Calculations on Ag2CdSiSe2S2 (Fmm2) with r2SCAN yield an occupied Se 4p band centre relative to the VBM of -2.92 eV, a S 3p PDOS per atom integrated over occupied states of 4.9 and an occupied S 3p band centre relative to the VBM of -3.48 eV.
With r2SCAN+rVV10 shifted to the HSE06 gap, we obtain for ScGa₂Cl₅ (C2/c, no. 15) a refractive index n (λ → ∞) of 2.10, an electronic part of the relative permittivity (εel) of 4.39, an optical constant n at 589 nm of 2.19, an optical birefringence (λ → ∞) of 0.079, a birefringence at a wavelength of 589 nm of 0.107 and an Abbe coefficient of 14.